Calculated properties

formula & case & functional & remark & result \\
\hline
OH-terminated amorphous Al2O3 (7.2 OH nm⁻²) & O atom (bonded to C and Hf, and to Al of the surface) of intact adsorbed Hf(OiPr)4, areal coverage of 0.45 per square nanometer & r2SCAN+rVV10 & one small patch, and a learned potential made the glass; the surface is metastable, as it has a lower form & bonded O–C distance 1.43 Å; bonded O–Hf distance 2.25 Å; O–Al bond length to the surface 1.84 Å; z − z(top heavy atom of the adsorbate-free surface) 0.0 Å \\
4H-carborundum & Al–O complex (Al(Si)–O(i)), 4H, q = +1, Cs symmetry & PBEsol at r2SCAN's lattice & - & bond length r(O–C) in the defect centre 1.334 Å; bond length r(Al–O) in the defect centre 1.905 Å \\
adsorbate-free Ta (110) facet & O atom (in CO; bonded to C, and to 3 Ta of the surface) of reacted CO2 (split into CO (on Ta) and O (on Ta)), areal coverage of 0.81 per square nanometer & r2SCAN+rVV10 & other products may be lower & bonded O–C distance 1.35 Å; shortest O–Ta bond length to the surface 2.19 Å; d_max(O–Ta_surf) 2.30 Å; z − z(top heavy atom of the adsorbate-free surface) 1.4 Å \\
adsorbate-free Al (111) facet & O atom (in CO; bonded to C) of the adsorbed product of the step W(CO)6 → W(CO)5* + CO*, areal coverage of 0.91 per square nanometer & r2SCAN+rVV10 & the product may have lower forms & bonded O–C distance 1.14 Å; z − z(top heavy atom of the adsorbate-free surface) 3.2 Å \\